Simulation summary

Ca2GeS4 (Fddd) by r²SCAN+rVV10 -> b-axis electron effective mass 0.30 m_0, electron effective mass along c 1.2 m_0, electron effective mass along the a axis 1.7 m_0
Y3MnGaS7 (P6_3) by r²SCAN -> me* in the ab plane 3.5 m_0, electron effective mass along c 1.2 m_0
CsBa2Ni2H11 (I4/mmm) by r²SCAN -> me* in the ab plane 0.85 m_0, electron effective mass along c 0.17 m_0
Na2USnS4 (P2/m) by r²SCAN -> b-axis electron effective mass 3.6 m_0, electron effective mass along the a axis 15 m_0
AgZnInTe3 (Cm) by r²SCAN+rVV10 -> b-axis electron effective mass 0.084 m_0, out-of-plane (⊥ ab) electron effective mass m* 0.094 m_0, electron effective mass along the a axis 0.10 m_0
Fr3Ca2H7 (I4/mmm) by r²SCAN -> me* in the ab plane 0.41 m_0
SrMgZn2O4 (I-42m) by r²SCAN -> me* in the ab plane 0.28 m_0, electron effective mass along c 0.31 m_0
K2ReOCl5 (Pnma) by r²SCAN+rVV10 -> b-axis electron effective mass 1.6 m_0, electron effective mass along the a axis 16 m_0
YCuOS (P2_1) by r²SCAN -> b-axis electron effective mass 0.54 m_0, electron effective mass along the a axis 0.58 m_0, out-of-plane (⊥ ab) electron effective mass m* 4.3 m_0
Ba3ZnO4 (R-3c) by r²SCAN -> me* in the ab plane 0.88 m_0, electron effective mass along c 1.3 m_0
RbGeVI6 (P312) by r²SCAN+U+rVV10 -> me* in the ab plane 7.8 m_0, electron effective mass along c 23 m_0
Ca3Y2UN6 (C2/m) by r²SCAN -> out-of-plane (⊥ ab) electron effective mass m* 3.3 m_0, b-axis electron effective mass 3.7 m_0, electron effective mass along the a axis 7.1 m_0
Sr2FeN2 (C2/m) by r²SCAN -> b-axis electron effective mass 0.76 m_0, effective mass of electrons at an angle of 16° to [101] 1.4 m_0, effective mass of electrons at an angle of 13° to [10−1] 4.0 m_0
C8H20N6O4S2 (P-1) by r²SCAN+rVV10 -> effective mass of electrons at an angle of 17° to [1−10] 3.4 m_0, me* (19° from [100]) 4.7 m_0
Cs2Sr2BiSb (P4mm) by r²SCAN+rVV10 -> me* in the ab plane 0.21 m_0, electron effective mass along c 0.26 m_0
Al2RhBr8 (C2/m) by r²SCAN+rVV10 -> b-axis electron effective mass 3.8 m_0, effective electron mass at 4° to the a* axis 14 m_0
BaAg2SiTe2Se2 (C2) by r²SCAN+rVV10 -> effective electron mass at 16° to the a* axis 0.34 m_0, b-axis electron effective mass 0.49 m_0, me* at 16° from c 0.54 m_0
C19H24N4O3 (P1) by r²SCAN+rVV10 -> me* (8° from [100]) 1.3 m_0, electron effective mass at 8° from the normal to the ac plane 4.4 m_0
AsN2H6 (P-1) by r²SCAN+rVV10 -> electron effective mass along the a axis 0.080 m_0, effective mass of electrons at an angle of 13° to the crystallographic b axis 12 m_0, me* at 13° from the ab-plane normal 24 m_0
Sr3Pr2UP6 (C2/m) by r²SCAN+rVV10 -> b-axis electron effective mass 6.3 m_0, me* (15° from [100]) 7.6 m_0, me* at 15° from the ab-plane normal 8.8 m_0
Cs2Mg3H8 (C2/m) by r²SCAN -> effective mass of electrons at an angle of 12° to [10−1] 0.44 m_0, me* at 30° from the ab-plane normal 0.57 m_0, b-axis electron effective mass 0.61 m_0
Ca2TeSe (R-3m) by r²SCAN+rVV10 -> me* in the ab plane 0.38 m_0, electron effective mass along c 0.39 m_0
Sr3MnSi2O8 (P-3m1) by r²SCAN+U -> me* in the ab plane 0.44 m_0, electron effective mass along c 0.48 m_0
chalcopyrite AgInTe2 by r²SCAN+rVV10 -> me* in the ab plane 0.078 m_0, electron effective mass along c 0.073 m_0